Crystal, Space group, Functional, Result, experiment
orthorhombic Ir3O8Sb, Immm, DFT (r2SCAN), density ρ 10.44 g/cm^3; cohesive energy of the solid 4.95 eV atom⁻¹; density of states at the Fermi level 0.245 per eV per atom, -
NbP2Se7, Cmce, r2SCAN+rVV10, density ρ 4.52 g/cm^3; energy above the lowest-energy combination of other phases 22 meV per atom; cohesive energy of the solid 3.61 eV atom⁻¹, -
orthorhombic AgFeO4Se, Pca2_1, r2SCAN+U+rVV10, density ρ 5.41 g/cm^3; energy above the lowest-energy combination of other phases 84 meV per atom, -
rhombohedral lithium titanium silicide (Li6TiSi), R-3m, DFT (r2SCAN), density ρ 1.46 g/cm^3; energy above the lowest-energy combination of other phases 121 meV per atom; cohesive energy of the solid 2.45 eV atom⁻¹; density of states at the Fermi level 0.45 per eV per atom, -
rhombohedral intermetallic MgHfZn2, R3m, DFT (r2SCAN), density ρ 7.81 g/cm^3; energy above the lowest-energy combination of other phases 75 meV per atom; cohesive energy of the solid 2.89 eV atom⁻¹; density of states at the Fermi level 0.47 per eV per atom, -
monoclinic CuI5P, P2_1, r2SCAN+rVV10, density ρ 4.86 g/cm^3; energy above the lowest-energy combination of other phases 40 meV per atom; cohesive energy of the solid 2.21 eV atom⁻¹; density of states at the Fermi level 0.59 per eV per atom, -
tetragonal O5SiTe, I-4, r2SCAN+rVV10, density ρ 5.24 g/cm^3; energy above the lowest-energy combination of other phases 78 meV per atom; cohesive energy of the solid 4.89 eV atom⁻¹, -
hexagonal intermetallic ScMnInBi3, P6_3mc, r2SCAN+rVV10, density ρ 8.58 g/cm^3; energy above the lowest-energy combination of other phases 110 meV per atom; cohesive energy of the solid 3.20 eV atom⁻¹; density of states at the Fermi level 0.39 per eV per atom, -
YPtAs, P63/mmc, DFT (r2SCAN), density ρ 9.78 g/cm^3; energy above the lowest-energy combination of other phases 18 meV per atom; cohesive energy of the solid 5.59 eV atom⁻¹; density of states at the Fermi level 0.31 per eV per atom, -
monoclinic zinc gold oxide (Zn2Au2O3), P2_1/c, DFT (r2SCAN), density ρ 10.14 g/cm^3; energy above the lowest-energy combination of other phases 47 meV per atom; density of states at the Fermi level 0.10 per eV per atom, -
trigonal indium molybdenum nitride (InMoN2), P-31m, DFT (r2SCAN), density ρ 7.85 g/cm^3; energy above the lowest-energy combination of other phases 66 meV per atom; cohesive energy of the solid 4.70 eV atom⁻¹; density of states at the Fermi level 0.11 per eV per atom, -
orthorhombic intermetallic Ca2WAl, Cmcm, DFT (r2SCAN), density ρ 4.11 g/cm^3; energy above the lowest-energy combination of other phases 86 meV per atom; cohesive energy of the solid 4.01 eV atom⁻¹; density of states at the Fermi level 0.71 per eV per atom, -
trigonal intermetallic Co2IrSn, P3m1, DFT (r2SCAN), density ρ 11.70 g/cm^3; energy above the lowest-energy combination of other phases 48 meV per atom; cohesive energy of the solid 5.04 eV atom⁻¹; density of states at the Fermi level 0.64 per eV per atom, -
Al2RhO5, C2/c, DFT (r2SCAN), density ρ 5.37 g/cm^3; energy above the lowest-energy combination of other phases 55 meV per atom; cohesive energy of the solid 5.72 eV atom⁻¹, -
chalcopyrite AgInS2, I-42d, r2SCAN+rVV10, density ρ 4.91 g/cm^3; energy above the lowest-energy combination of other phases -10 meV per atom; cohesive energy of the solid 3.55 eV atom⁻¹, "density = 5 g/cm³ (chalcopyrite, low-temperature form)"
orthorhombic manganese rhodium antimonide (MnRh3Sb4), Pmna, r2SCAN+rVV10, density ρ 9.12 g/cm^3; energy above the lowest-energy combination of other phases 66 meV per atom; cohesive energy of the solid 4.46 eV atom⁻¹; density of states at the Fermi level 0.42 per eV per atom, -